Calculated properties

hexagonal Ta3Te2Se4 in P-6m2 | r2SCAN+rVV10 | mean Bader basin volume (Ta): 14.7 Å³ | mean Bader basin volume (Te): 31.1 Å³ | mean Bader basin volume (Se): 28.9 Å³
orthorhombic BaCrO3 in C2221 | r2SCAN+U | bulk modulus: 134 GPa